First-principles data

Within r2SCAN+D3(BJ), P replacing Se (site 7 of 7) in HfZr4Se7Te3 in P3m1 (1 in 21) is found to have a density of states N(E) averaged over approximately EF ± 0.4 eV of 0.197 states/eV per atom.

Cl replacing C in YRu2Zn2C in P4/mmm (1 in 4) was studied in vdW-DF3-opt1, where its density of states N(E) averaged over approximately EF ± 0.4 eV equals 0.451 states/eV per atom.

Within r2SCAN+D4, Ca2ZnGa3Al4 in P-4m2 is found to have a density of states N(E) averaged over approximately EF ± 0.4 eV of 0.224 states/eV per atom.

Within HISS, Cd replacing Al in Ag2Zn3Al2 in C2/m (1 in 8) is found to have a density of states N(E) averaged over approximately EF ± 0.4 eV of 0.256 states/eV per atom.